Compound & System & Theory & Remark & Result \\
\hline
a-SiO2 (4.1 OH/nm²) & reaction Ru(tmm)(CO)3 → Ru(tmm)(CO)2* + CO (Ru(tmm)(CO)3 = tricarbonyl(trimethylenemethane)ruthenium) at a full inhibitor layer of butyltrihydroxysilane (bound by Si(nBu)(OH)3 + H* → SiC4H11O2* + H2O; 2.8 per nm²), A = 1.45 nm² per cell & HSE06-D3(BJ)//r²SCAN+rVV10 & not checked against measurements; from a constrained structure, not a true saddle; one patch of a glass that a learned potential made; the slab has a lower form & transition-state energy (relative to the separated reactants) 2.78 eV; activation barrier (from the adsorbed state) 3.45 eV; shift of the transition-state energy by the inhibitor (inhibited less uninhibited surface, each at its best site) 1.83 eV \\
a-HfO2 (6.7 OH/nm²) & reaction [I]* + HfCp(NMe2)3 → NMe2* + [I]Hf(C5H5)(NMe2)2 (HfCp(NMe2)3 = (cyclopentadienyl)tris(dimethylamido)hafnium) at a full inhibitor layer of iodoethane (bound by EtI → C2H5* + I*; 1.7 per nm²), less one molecule per cell,, A = 1.19 nm² per cell & optB88-vdW//r²SCAN+rVV10 & not checked against measurements; one patch of a glass that a learned potential made & transition-state energy (relative to the separated reactants) 0.16 eV; activation barrier (from the adsorbed state) 1.71 eV \\
bare Co(0001) surface & reaction Ru(EtCp)2 → C14H17Ru* + H* (by C-H scission; Ru(EtCp)2 = bis(ethylcyclopentadienyl)ruthenium) at a full inhibitor layer of acetylacetone (enol) (bound by Hacac → C5H7O2* + ½ H2; 2.7 per nm²), A = 1.47 nm² per cell & optB88-vdW//r²SCAN+rVV10 & not checked against measurements; the inhibitors move aside, over an unknown barrier & transition-state energy (relative to the separated reactants) 1.83 eV; activation barrier (from the adsorbed state) 2.78 eV; shift of the transition-state energy by the inhibitor (inhibited less uninhibited surface, each at its best site) 2.28 eV; reaction energy (from the separated reactants to the adsorbed products) 0.43 eV \\
bare W(110) surface & reaction HfCp(NMe2)3 → C11H22HfN3* + H* (by C-H scission; HfCp(NMe2)3 = (cyclopentadienyl)tris(dimethylamido)hafnium) at a full inhibitor layer of CF3COOH (bound by CF3COOH → C2OF3* + O* + ½ H2; 3.4 per nm²), A = 1.48 nm² per cell & rev-vdW-DF2//r²SCAN+rVV10 & not checked against measurements & transition-state energy (relative to the separated reactants) -1.18 eV; shift of the transition-state energy by the inhibitor (inhibited less uninhibited surface, each at its best site) 1.49 eV \\
amorphous silicon nitride with 20 at.% incorporated H (SiN:H, simulated as Si44N62H26) & reaction Si-H + HF → Si-F + H2 of one molecule with one Si-H bond, one bond (1.47 Å) selected as representative, nearest neighbors of the attacked Si: H 1.47 Å, N 1.74 Å, N 1.75 Å, N 1.77 Å, leaving H bonded to 1 Si & rev-vdW-DF2 on r²SCAN+rVV10 geometries & barely checked against measurements; the glass is a bond-switching model; probably about 0.2 eV too low, to judge by coupled cluster on molecules & transition-state energy (relative to the free gas and the empty glass) 1.15 eV; activation barrier (from the molecule's lowest state beside the bond) 1.87 eV \\
amorphous Si3N4 with surface densities of 4.3 NH2 and 4.3 NH per nm² & reaction [C5H7O2]* + HfCp2Cl2 → Cl* + [C5H7O2]Hf(C5H5)2Cl (HfCp2Cl2 = dichlorobis(cyclopentadienyl)hafnium) at a full inhibitor layer of acetylacetone (enol) (bound by Hacac + NH2* → C5H7O2* + NH3; 3.4 per nm²), A = 1.16 nm² per cell & HSE06-D3(BJ)//r²SCAN+rVV10 & not checked against measurements; from a constrained structure, not a true saddle; its edge-sharing tetrahedra may be unusually reactive; one patch of a glass that a learned potential made; the slab has a lower form & transition-state energy (relative to the separated reactants) 5.07 eV; activation barrier (from the adsorbed state) 5.88 eV \\
clean (001) surface of C54-TiSi2 & reaction Ru(tmm)(CO)3 → Ru(tmm)(CO)2* + CO* (Ru(tmm)(CO)3 = tricarbonyl(trimethylenemethane)ruthenium) at a full inhibitor layer of butanethiol (bound by BuSH → C4H9S* + H*; 5.1 per nm²), less one molecule per cell,, A = 1.57 nm² per cell & rev-vdW-DF2//r²SCAN+rVV10 & not checked against measurements; from a constrained structure, not a true saddle; the slab has a lower form & transition-state energy (relative to the separated reactants) 0.97 eV; activation barrier (from the adsorbed state) 1.32 eV; shift of the transition-state energy by the inhibitor (inhibited less uninhibited surface, each at its best site) 3.23 eV \\
amorphous GeO2 & reaction Ge-O + H2 → Ge-H + H-O of one molecule with one Ge-O bond, mean over 3 typical bonds & r²SCAN+rVV10 & barely checked against measurements; a learned potential made the glass; probably about 0.2 eV too low, to judge by coupled cluster on molecules; reducing the cations instead may be far more favourable & transition-state energy (relative to the free gas and the empty glass) 2.00 eV; activation barrier (from the molecule's lowest state beside the bond) 2.09 eV \\
bare TiN(100) & reaction Hf(NEtMe)4 → Hf(NEtMe)3* + NEtMe* (dissociative adsorption), 1.16 nm² cell & rev-vdW-DF2//r²SCAN+rVV10 & r2SCAN+rVV10 missed its lab check on barriers; crowded by its periodic images & transition-state energy (relative to the separated reactants) -1.32 eV; reverse barrier 0.62 eV \\
a-Al2O3 (7.2 OH/nm²) & reaction [C4H12NSi]* + Mo(MeCp)(CO)2(NO) → [C4H12NSi]Mo(MeCp)(CO)(NO)* + CO (Mo(MeCp)(CO)2(NO) = dicarbonyl(methylcyclopentadienyl)(nitrosyl)molybdenum) at a full inhibitor layer of bis(dimethylamino)dimethylsilane (bound by SiMe2(NMe2)2 + H* → SiC4H12N* + C2H7N; 1.8 per nm²), A = 1.11 nm² per cell & r²SCAN+rVV10 & not checked against measurements; an unconfirmed saddle; one patch of a glass that a learned potential made; the slab has a lower form & transition-state energy (relative to the separated reactants) 1.34 eV; activation barrier (from the adsorbed state) 1.98 eV \\
amorphous CaMgSi2O6 & reaction Si-O + H2O → Si-OH + H-O of one molecule with one Si-O bond, at one 1.62 Å bond picked as typical, with the attacked Si bonded to 4 O, and the leaving O to 1 Si and 2 Ca at angles of 94° and 108° to the bond & rev-vdW-DF2 on r²SCAN+rVV10 geometries & barely checked against measurements; a learned potential made the glass; other bonds change too; probably about 0.2 eV too low, to judge by coupled cluster on molecules; the search is unsure in glasses with a metal; the highest of 2 saddles; a higher saddle may lie on the way & transition-state energy (relative to the free gas and the empty glass) 1.24 eV \\
a-TiO2 (4.1 OH/nm²) & reaction [C5H6N]* + Ru(tmm)(CO)3 → [C5H6N]Ru(tmm)(CO)2* + CO (Ru(tmm)(CO)3 = tricarbonyl(trimethylenemethane)ruthenium) at a full inhibitor layer of pyridine (bound by pyridine + H* → C5H6N*; 1.4 per nm²), A = 1.46 nm² per cell & rev-vdW-DF2//r²SCAN+rVV10 & not checked against measurements; from a constrained structure, not a true saddle; one patch of a glass that a learned potential made; the reference layer relaxed to a lower form & transition-state energy (relative to the separated reactants) 1.95 eV; activation barrier (from the adsorbed state) 2.55 eV \\
bare Ru(0001) surface & reaction [C4H10O3P]* + HfI4 → I* + [C4H10O3P]HfI3* at a full inhibitor layer of butylphosphonic acid (bound by BuPO3H2 → PC4H10O3* + ½ H2; 5.7 per nm²), less one molecule per cell,, A = 1.57 nm² per cell & rev-vdW-DF2//r²SCAN+rVV10 & not checked against measurements; includes a rearrangement of the surface; the reference layer relaxed to a lower form; the top may be a constrained point on the way into the layer & transition-state energy (relative to the separated reactants) 1.09 eV \\
glassy Y2Si2O7 & reaction Si-O + H2O → Si-OH + H-O of one molecule with one Si-O bond, average of 2 typical bonds & rev-vdW-DF2 on r²SCAN+rVV10 geometries & barely checked against measurements; a learned potential made the glass; probably about 0.2 eV too low, to judge by coupled cluster on molecules; the search is unsure in glasses with a metal; many such bonds gave no path; the molecule may have easier ways to react; at some sites a higher saddle may lie on the way & transition-state energy (relative to the free gas and the empty glass) 1.43 eV \\
bare Cu(111) surface & reaction [C2H5S]* + Ru(tmm)(CO)3 → [C2H5S]Ru(tmm)(CO)2* + CO (Ru(tmm)(CO)3 = tricarbonyl(trimethylenemethane)ruthenium) at a full inhibitor layer of ethanethiol (bound by EtSH → C2H5S* + ½ H2; 6.1 per nm²), A = 1.48 nm² per cell & rev-vdW-DF2//r²SCAN+rVV10 & not checked against measurements; from a constrained structure, not a true saddle; other bonds change too; the true top may be higher & transition-state energy (relative to the separated reactants) 2.23 eV; activation barrier (from the adsorbed state) 2.49 eV \\
bare Mo(110) surface & reaction Hf(NMe2)4 → Hf(NMe2)3* + NMe2* (Hf(NMe2)4 = tetrakis(dimethylamido)hafnium) at a full inhibitor layer of pyridine (bound by pyridine → C5H4N* + ½ H2; 4.6 per nm²), A = 1.54 nm² per cell & optB88-vdW//r²SCAN+rVV10 & not checked against measurements; a higher saddle may lie on the way & transition-state energy (relative to the separated reactants) 3.04 eV; activation barrier (from the adsorbed state) 3.92 eV; shift of the transition-state energy by the inhibitor (inhibited less uninhibited surface, each at its best site) 5.80 eV \\